- the gas-phase dissociative ionization e⁻ + GaF2(NH2) → GaF2⁺ + NH2 + 2 e⁻: ωB97M-V//ωB97X-D3(BJ) (remark: not checked against measurements) thermochemical threshold E_th(0 K) 12.95 eV
- e + TeH(CF3) → CF3 + TeH+ + 2e (dissociative ionization, gas phase): PBE0-D3(BJ)//ωB97X-D3(BJ) (remark: not checked against measurements) thermochemical threshold E_th(0 K) 11.14 eV